| formula | case | method | remark | result |
|---|---|---|---|---|
| Si0.5Ge0.5(100)-(2×1), with one H on each dimer atom | reaction MoOCl4 → MoOCl3* + Cl* (opening one of the surface's Si-Ge bonds), 1.22 nm² cell, gas at 10 Pa | transition-state theory on HSE06-D3(BJ)//r2SCAN+rVV10 | r2SCAN+rVV10 missed its lab check on sticking probabilities; a lower path may exist; a spin crossing wasn't calculated; a structure isn't fully relaxed; an electron probably moves on adsorption; its electronic state is in doubt; one random arrangement of the alloy; other bonds change too; the product can fall back, so it assumes a further step that takes 1 s; with estimated vibrations | log10 of the net turnover frequency in s⁻¹ at 150 °C, neglecting competing reactions 0.1; log10 of the net turnover frequency in s⁻¹ at 250 °C, neglecting competing reactions -2.5; log10 of the net turnover frequency in s⁻¹ at 350 °C, neglecting competing reactions -4.3; log10 of the net turnover frequency in s⁻¹ at 450 °C, neglecting competing reactions -5.6 |
| bare Pt(111) | reaction [C5H4N]* + MoCl5 → Cl* + [C5H4N]MoCl4* at a full inhibitor layer of pyridine (bound by pyridine → C5H4N* + ½ H2; 4.2 per nm²), 1.67 nm² cell, gas at 10 Pa | transition-state theory on optB88-vdW//r2SCAN+rVV10 | not checked against measurements; each molecule is taken to wait as the bound ion; from a constrained structure, not a true saddle; the adsorbed precursor is ionized, so this holds only at about one per cell; the product can fall back, so it assumes a further step that takes 1 s; with estimated vibrations | log10 of the net turnover frequency in s⁻¹ at 250 °C, neglecting competing reactions -17.0; log10 of the net turnover frequency in s⁻¹ at 400 °C, neglecting competing reactions -13.3; log10 of the net turnover frequency in s⁻¹ at 550 °C, neglecting competing reactions -11.7 |
| bare W(110) | reaction Mo(NtBu)2(NMe2)2 → Mo(NtBu)(NMe2)2* + NtBu* (Mo(NtBu)2(NMe2)2 = bis(tert-butylimido)bis(dimethylamido)molybdenum) at a full inhibitor layer of butanethiol (bound by BuSH → C4H9S* + ½ H2; 6.1 per nm²), less one molecule per cell,, 1.48 nm² cell, gas at 10 Pa | transition-state theory on rev-vdW-DF2//r2SCAN+rVV10 | not checked against measurements; a surface atom is drawn up, over an unknown barrier; from a constrained structure, not a true saddle; its electronic state is in doubt; the final products' energy is unknown; the reference layer relaxed to a lower form; with estimated vibrations | log10 of the net turnover frequency in s⁻¹ at 150 °C, neglecting competing reactions -93.0; log10 of the net turnover frequency in s⁻¹ at 250 °C, neglecting competing reactions -76.5; log10 of the net turnover frequency in s⁻¹ at 350 °C, neglecting competing reactions -65.3 |
| clean Ru(0001) surface | reaction [C4H9O3Si]H* + RuO4 → [C4H9O3Si]RuO3(OH)* at a full inhibitor layer of butyltrihydroxysilane (bound by Si(nBu)(OH)3 → SiC4H11O3* + ½ H2; 5.1 per nm²), less one molecule per cell,, 1.57 nm² surface unit cell, gas-phase pressure of 10 Pa | transition-state theory on r2SCAN+rVV10 | not checked against measurements; from a constrained structure, not a true saddle; other bonds change too; the adsorbed precursor is ionized, so this holds only at about one per cell; the reference layer relaxed to a lower form; the top may be a constrained point on the way into the layer; with estimated vibrations | log10 of the net turnover frequency in s⁻¹ at 150 °C, neglecting competing reactions 4.3; log10 of the net turnover frequency in s⁻¹ at 250 °C, neglecting competing reactions 4.3; log10 of the net turnover frequency in s⁻¹ at 350 °C, neglecting competing reactions 4.2 |
| amorphous SiO₂ with 4.1 OH/nm² | reaction O-[C5H10F3Si]* + MoCl5 → O-MoCl4* + [C5H10F3Si]Cl at a full inhibitor layer of (dimethylamino)dimethyl(3,3,3-trifluoropropyl)silane (bound by SiMe2(C2H4CF3)(NMe2) + H* → SiC5H10F3* + C2H7N; 2.1 per nm²), 1.45 nm² surface unit cell, gas-phase pressure of 10 Pa | transition-state theory on HSE06-D3(BJ)//r2SCAN+rVV10 | not checked against measurements; one patch of a glass that a learned potential made; the slab has a lower form; with estimated vibrations | log10 of the net turnover frequency in s⁻¹ at 250 °C, neglecting competing reactions -17.0; log10 of the net turnover frequency in s⁻¹ at 400 °C, neglecting competing reactions -13.3; log10 of the net turnover frequency in s⁻¹ at 550 °C, neglecting competing reactions -11.0 |
| amorphous Al₂O₃ with 7.2 OH/nm² | reaction [C6H5N]H* + InCp → [C6H5N]In* + CpH (InCp = (cyclopentadienyl)indium) at a full inhibitor layer of aniline (bound by aniline + OH* → C6H6N* + H2O; 4.5 per nm²), less one molecule per cell,, 1.11 nm² surface unit cell, gas-phase pressure of 10 Pa | transition-state theory on r2SCAN+rVV10 | not checked against measurements; one patch of a glass that a learned potential made; the slab has a lower form; with estimated vibrations | log10 of the net turnover frequency in s⁻¹ at 150 °C, neglecting competing reactions -11.2; log10 of the net turnover frequency in s⁻¹ at 250 °C, neglecting competing reactions -9.0; log10 of the net turnover frequency in s⁻¹ at 350 °C, neglecting competing reactions -7.5 |
| hydroxylated w-ZnO(0001) with 5.6 bridging OH nm⁻² | reaction Hf(NMe2)4 → Hf(NMe2)3* + NMe2* (Hf(NMe2)4 = tetrakis(dimethylamido)hafnium) at a full inhibitor layer of (dimethylamino)trimethylsilane (bound by SiMe3(NMe2) + H* → SiC3H9* + C2H7N; 2.8 per nm²), 1.44 nm² surface unit cell, gas-phase pressure of 10 Pa | transition-state theory on r2SCAN+rVV10 | not checked against measurements; an unconfirmed saddle; in the adsorbed product the ligand only bridges to the surface; the polar slab has an unscreened field; the product can fall back, so it assumes a further step that takes 1 s; with estimated vibrations | log10 of the net turnover frequency in s⁻¹ at 150 °C, neglecting competing reactions -29.1; log10 of the net turnover frequency in s⁻¹ at 250 °C, neglecting competing reactions -27.0; log10 of the net turnover frequency in s⁻¹ at 350 °C, neglecting competing reactions -26.0 |
| amorphous HfO₂ with 6.7 OH/nm² | reaction O-H* + Hf(NMe2)4 → O-Hf(NMe2)3* + HNMe2 (Hf(NMe2)4 = tetrakis(dimethylamido)hafnium) at a full inhibitor layer of (3-aminopropyl)triethoxysilane (bound by APTES + H* → SiC7H18NO2* + C2H6O; 1.7 per nm²), less one molecule per cell,, 1.19 nm² surface unit cell, gas-phase pressure of 10 Pa | transition-state theory on ωB97M-V//r2SCAN+rVV10 | not checked against measurements; one patch of a glass that a learned potential made; the reference layer relaxed to a lower form; with estimated vibrations | log10 of the net turnover frequency in s⁻¹ at 150 °C, neglecting competing reactions 4.1; log10 of the net turnover frequency in s⁻¹ at 250 °C, neglecting competing reactions 4.1; log10 of the net turnover frequency in s⁻¹ at 350 °C, neglecting competing reactions 3.8 |